Computed values

| Formula | Space group | System | Functional | Remark | Result |
|---|---|---|---|---|---|
| Bi3 Cs2 Rb1 S1 Se3 Te2 | P1 | - | r2SCAN meta-GGA | - | average electronic part of the relative permittivity 8.469; long-wavelength index of refraction (isotropic average) 2.910 |
| Cd3 S1 Se3 Te1 Zn2 | Cm | -1% uniaxial strain along [010] | rev-vdW-DF2 | - | E(ε) − E(0) 0.431 meV atom⁻¹; uniaxial stress σ (positive in tension) -0.498 GPa |
| B1 Mg1 Rh3 | Pm-3m | - | HSE06 hybrid DFT | - | density of states N(E) averaged over approximately EF ± 0.2 eV 0.483 states/eV per atom |
| Ga1 In1 Mg1 S2 Te2 | P1 | - | PET-MAD-S 1.6 (machine-learned potential) | - | GH 18.27 GPa; aggregate Young's modulus Y (VRH) 46.29 GPa; Poisson's ratio νH in the Hill approximation 0.267; aggregate compressional wave velocity VP 3.628 km s⁻¹; polycrystalline transverse sound velocity 2.045 km s⁻¹; θD from elastic constants 221.3 K |
| P1 Pb1 Sr1 | P4/nmm | at 3 GPa | r2SCAN meta-GGA | - | volume 28.3 A^3/atom |
| Br2 Cs4 N1 Na1 | R-3m | - | MACE-MPA-0 (machine-learned potential) | - | volume 41.9 A^3/atom |
| In5B2Sb7 | I-4m2 | - | DFT (PBEsol) | - | formation enthalpy 0.25 eV per atom |
| WAl2Cu | P4/mmm | - | EAM (force field) | doubtful: it relaxed to a cell whose proportions differ from the given one's by over 8% | lowest zone-centre optic mode frequency (negative when imaginary) 77.37 1/cm |
| Hf1 O6 Sn2 | P-31m | - | rev-vdW-DF2 | - | calculated energy gap 2.74 eV |
| Ba1 Cu2 F2 S2 Sr1 | P4mm | +2.4% shear strain between [110] and [001] | r2SCAN meta-GGA | - | εs 13.0 |
| Y2InAlN4 | P3m1 | - | r2SCAN meta-GGA | - | electron effective mass m* 0.19 mₑ |
| Cu1 O1 Sc2 | R3m | - | DFT (PBEsol) | - | lowest zone-centre optic mode frequency (negative when imaginary) 138.0 1/cm |
| As1 Ba1 Mn2 Sb1 | I4mm | - | HSE06 hybrid DFT | not the ground state; doubtful: it relaxed to a cell whose proportions differ from the given one's by over 8%; without LO-TO splitting | highest-frequency Γ mode without LO–TO splitting 200 1/cm |
| ordered InP0.5As0.5 | P3m1 | +1.2% biaxial strain in the (0001) plane | r2SCAN meta-GGA | - | volume 27.6 A^3/atom |
| MgZn3Se2Te2 | P3m1 | at 8 GPa | CHGNet 0.3.0 (machine-learned potential) | - | volume 24.1 A^3/atom |
| Rb2Ca2SbBi | P4mm | +3% uniaxial strain along [100] | r2SCAN meta-GGA | - | lattice parameter c 8.459 angstrom; ρ_calc 3.761 g cm⁻³; mean nearest-neighbor separation 3.371 angstrom; min. Rb–1NN distance 3.742 angstrom; d_max from Rb to its first coordination shell 4.717 angstrom; ⟨ε⊥⟩ -0.585 % |
| Ag1 Au1 In2 Te4 | Fmm2 | - | DFT (PBEsol) | doubtful | average electronic part of the relative permittivity 9.661; long-wavelength index of refraction (isotropic average) 3.108 |
| Br4 Cl2 In1 Li2 Rb1 | P-1 | - | r2SCAN meta-GGA | - | ρ_calc 3.223 g cm⁻³; mean nearest-neighbor separation 2.656 angstrom; lattice parameter along the a axis 6.668 angstrom; length of lattice vector b 6.696 angstrom; lattice parameter c 8.628 angstrom; mean separation ⟨d⟩ between chlorine and its 3 closest neighbors 2.551 angstrom |
| Ba1 Pb1 S2 | Pm | on the lattice of BaSnS2 | DD-PBE0+SOC | - | calculated energy gap 1.56 eV |
| Br2 Cl1 Cs3 | Cmcm | - | r2SCAN+D4 | - | formation enthalpy -2.17 eV per atom |
| Ag1 F4 H2 K1 | I422 | - | vdW-DF2 | doubtful | hole effective mass mh* harmonically averaged over directions 3.836 mₑ |
| Ag1 C2 K1 | P4/mmm | -2.25% biaxial strain in the (110) plane, other dimensions held | HSE06 hybrid DFT | - | mean nearest-neighbor separation 1.871 angstrom; min. K–1NN distance 3.045 angstrom; d_max from K to its first coordination shell 3.112 angstrom |
| Ba1 Ge1 Zn1 | P63/mmc | - | r2SCAN meta-GGA | doubtful | bulk resistivity at room temperature 69.6 micro-ohm cm |
| K2NaLiCu4Se4 | C2/m | - | HISS | - | calculated energy gap 1.82 eV |
| Cs2 O2 Pd1 | Cmc21 | - | HLE17 | - | electron effective mass m* 2.07 mₑ |
| ZnAl2Te4 (zinc aluminum telluride) | P-42m | - | r2SCAN meta-GGA | - | formation enthalpy -0.57 eV per atom |
| SnSi3 | Cmcm | -3% biaxial strain in the (001) plane | r2SCAN meta-GGA | - | density of states N(E) averaged over approximately EF ± 0.2 eV 0.067 states/eV per atom; E(ε) − E(0) 21.74 meV atom⁻¹; mean biaxial stress (tension positive) -5.129 GPa |
| zinc-blende AlAs | F-43m | +3% uniaxial strain along [110], other dimensions held | GFN1-xTB (tight binding) | - | E(ε) − E(0) 6.299 meV atom⁻¹; uniaxial stress σ (positive in tension) 3.007 GPa |
| Ag1 Cu1 Ni1 Sn1 Te4 | I-4 | - | DFT (PBEsol) | - | formation enthalpy -0.07 eV per atom |
| Al3 As1 Sb2 Se3 Zn3 | Cm | - | DFT-LDA | - | volume 24.1 A^3/atom |
| As1 In4 N1 P1 Sb1 | I-4 | - | DFT-LDA | - | maximum zone-centre phonon frequency ω_max of the modelled cell 494.6 1/cm; enthalpy of mixing ΔH_mix from the I-4 end members In4NPAs2 and In4NPSb2 -3.913 meV atom⁻¹ |
| Cu3 P1 Te4 | P-43m | - | HSE06 hybrid DFT | - | density of states N(E) averaged over approximately EF ± 0.2 eV 0.169 states/eV per atom; GH 22.34 GPa; aggregate Young's modulus Y (VRH) 59.10 GPa; elastic stiffness c11 74.82 GPa; elastic stiffness c12 45.81 GPa; elastic stiffness c44 29.85 GPa |